Simulation summary

* bilayer with ZrNI on top of MoSe2: r2SCAN+rVV10 with HSE06 band edges electron barrier from the lower sheet into the upper -0.402 eV
* Ba0.5Pb0.5Ti0.75Ge0.25O3/CaSnO3, pseudomorphic on BiAl0.25Sc0.75O3(001): a dielectric-dependent hybrid + SOC hole barrier from the first layer into the second 1.60 eV, theoretical first layer's gap 2.66 eV, theoretical second layer's gap 4.93 eV
* GaAs/Zn0.5Mg0.5S0.875Se0.125 on GaAs(110): HSE06 + SOC (remark: this method failed a lab check: barrier for electrons) electron barrier from the first layer into the second 0.295 eV
* hexagonal BN(0001) with a B1 CdO(100) overlayer: r2SCAN+rVV10 with HSE06 band edges valence offset (film less substrate) 0.267 eV, conduction offset (film less substrate) -4.37 eV
* cubic CeO2(110) with a tetragonal BaO2(001) overlayer: r2SCAN+rVV10 with HSE06 band edges valence offset (film less substrate) 0.803 eV, conduction offset (film less substrate) 1.18 eV
* tetragonal BaO2(110) contacted by hexagonal NiSb(0001), coincidence cell 3: r2SCAN+rVV10 with HSE06 band edges (remark: this method failed a lab check: a barrier's change between two metals on one substrate) electron barrier 0.758 eV, hole barrier 3.10 eV
* trigonal Ti2O(01-11)/orthorhombic AlGaN2(010) [wurtzite (10-10)] interface: r2SCAN+rVV10 (remark: this method failed a lab check: work of separation) work of separation 2.57 J/m²
* Cmcm Nb2B3(111) on Fm-3m BaF2(111), fit 2: r2SCAN+rVV10 shortest distance across 2.07 Å, interface dipole 1.73 eV